Calculations on Li₂CdSiSe₄ [I4̄] (biaxial ε_∥ = +1.2%, (001) plane) with LDA yield an electron band mass of 0.23 m_0.

Calculations on ordered Mg₀.₅Zn₀.₅Se [P3m1] with GLLB-SC yield an electron band mass of 0.17 m_0.

Calculations on Cs2Au2I3Cl3 [Fmm2] (-3.6% uniaxial strain along [001], other dimensions held) with PBE yield an electron band mass of 0.21 m_0.

Calculations on CrO₃ [Ama2] with r²SCAN+D3(BJ) (remark: doubtful) yield an electron band mass of 6.61 m_0.

Calculations on Cs2NaAlCl6 [Fm-3m] with r2SCAN yield an electron band mass of 0.45 m_0.

With PBE, we obtain for LuScTa2O8 [P2] an electron band mass of 1.83 m_0.

With PBEsol, we obtain for cubic In₂O₃ an electron band mass of 0.17 m_0. As measured, it has an electron mass of 0.3 m_e (crystalline).

With PBEsol, we obtain for Hf3Ti3N4O6 [Cm] an electron band mass of 0.98 m_0.

Calculations on PbSi7C8 [Pm] with GFN1-xTB (tight binding) yield an electron band mass of 0.42 m_0.

Calculations on GeBi₄Te₇ [P3̄m1] (biaxial ε_∥ = +1%, (0001) plane) with LDA (remark: doubtful: the gap is so narrow that the bands may be inverted) yield an electron band mass of 0.11 m_0. Experiment gives GeBi4Te7 (P-3m1) an electron mass of 0.27 m_e (298 K, conductivity mass, strongly degenerate n-type, plasma-edge reflectivity).

Calculations on H₄ScNF₄ [I4/mcm] with LDA yield an electron band mass of 0.50 m_0.

Calculations on SrZrO3 [Pnma] with PBEsol yield an electron band mass of 0.68 m_0.

With PBEsol, we obtain for brookite TiO₂ [Pbca] (biaxial ε_∥ = +0.5%, (001) plane) an electron band mass of 1.53 m_0. In the lab, unstrained TiO2 (anatase, I41/amd) shows an electron mass of 1 m_e (approximate).

Calculations on GeSiO4 [P-421m] (at 2.5 GPa) with r2SCAN yield an electron band mass of 0.38 m_0.

With PBEsol, we obtain for ordered Hf₀.₅Ti₀.₅SSe [C2] an electron band mass of 1.28 m_0.

Calculations on AuCrO2 [C2/m] with rSCAN yield an electron band mass of 0.80 m_0.

With r2SCAN, we obtain for Mg₅Sn₂O₇ [C2/m] (at the lattice parameters of Mg₅Zn₂O₇) an electron band mass of 0.52 m_0.

Calculations on HfZrO4 [Pmn21] (at 20 GPa) with PBE yield an electron band mass of 0.69 m_0.

Calculations on Cs₃ZnCl₅ [I4/mcm] ([110] axis strained uniaxially by -3%) with PBEsol yield an electron band mass of 0.42 m_0.

Calculations on Li₄YTaO₆ [C2] ([100] axis strained uniaxially by +2.4%) with PBEsol yield an electron band mass of 0.83 m_0.

Calculations on ordered In₀.₅Ga₀.₅Se₀.₂₅Te₀.₇₅ [Fmm2] with RPBE yield an electron band mass of 0.19 m_0.

Calculations on ScInN2 [C2/m] (+1.6% uniaxial strain along [001]) with LDA yield an electron band mass of 0.15 m_0.

With PBE, we obtain for Ge3SiO8 [P2] (+1% biaxial strain in the (001) plane) an electron band mass of 0.24 m_0.

With PW91, we obtain for GaP (biaxial ε_∥ = -2%, (110) plane) an electron band mass of 0.38 m_0. Experiment gives unstrained GaP (zincblende, F-43m) an electron mass of 0.35 m_e (X minimum).